formula & space group & method & result \\
\hline
monoclinic La$_2$PdGe$_2$ & C2/m & r2SCAN meta-GGA & interband ε$_2$ averaged over 800–2500 nm 22 \\
orthorhombic Zr$_3$AuS & Cmcm & r2SCAN meta-GGA & average volume of zirconium atoms by Bader partitioning 16.6 Å3; average volume of gold atoms by Bader partitioning 29.9 Å3; average volume of sulfur atoms by Bader partitioning 21.0 Å3 \\
orthorhombic RhPtAuIn & Pmmm & r2SCAN meta-GGA & R(450 nm) 51 %; R(550 nm) 56 %; R(633 nm) 60 %; R(650 nm) 61 % \\
CaPd6Sn4 & P-6m2 & r2SCAN meta-GGA & average partial charge on calcium by Bader partitioning 1.42 e; average partial charge on palladium by Bader partitioning -0.53 e; average partial charge on tin by Bader partitioning 0.44 e \\
tetragonal CuGeP$_2$ & I-42d & r2SCAN meta-GGA & λ at the reflectance dip 600 nm; dip reflectance 11 % \\
Y2Pt3ZnGe4 & P-4m2 & r2SCAN meta-GGA & n(Y 4d) per atom summed over filled states 2.1; occupied Y 4d band center relative to the Fermi level -2.72 eV; n(Pt 5d) per atom summed over filled states 9.0; occupied Pt 5d band center relative to the Fermi level -4.06 eV; n(Zn 3d) per atom summed over filled states 9.9; occupied Zn 3d band center relative to the Fermi level -7.77 eV \\
orthorhombic La$_2$IrPtZn$_4$ & Amm2 & r2SCAN meta-GGA & average volume per atom 20.0 A^3/atom \\
tetragonal Rh$_3$Sn & I4/mmm & r2SCAN meta-GGA & worst-axis ρ$_{0λ}$ 18.4 ×10⁻¹⁶ Ω m²; transport spin polarization P$_t$ 53 % \\
tetragonal La$_2$Au$_4$GeSi$_3$ & P-4m2 & r2SCAN meta-GGA & interband ε$_2$ at 3 eV 14; interband ε$_2$ at 5 eV 7.1 \\
triclinic Ag$_3$(AsO$_4$)$_2$ & P-1 & r2SCAN meta-GGA & computed VBM–CBM gap 0.00 eV \\
CsCeThTe6 & Amm2 & HSE06 hybrid DFT & largest magnitude of the magnetisation integrated over one Ce-centred atomic sphere 1.00 μB \\
trigonal Rh$_3$ZnGa$_2$ & P-3m1 & r2SCAN meta-GGA & average partial charge on rhodium by Bader partitioning -0.61 e; average partial charge on zinc by Bader partitioning 0.53 e; average partial charge on gallium by Bader partitioning 0.66 e \\